Simulation summary

compound; case; functional; remark; −E_ads, relative to the free atom (positive for stable adsorption) [eV]
isolated Ru adatom on α-cristobalite SiO2 (101) at 4.9 Cl per nm²; prior to any reaction with the substrate; r2SCAN+rVV10; "this method missed its lab check; may include a change of the surface itself; rests on an intact structure that is metastable against reacting with the surface"; 0.91